DD-r2SCANH gives a neutral Cd vacancy (next to 4 Se) in Cd4Se3Te in Amm2 (32-atom cell) a calculated widest gap near the Fermi level of 1.451 eV, a calculated gap between filled and empty levels of 0.000 eV and a largest spin moment on one atom of 0.081 μB.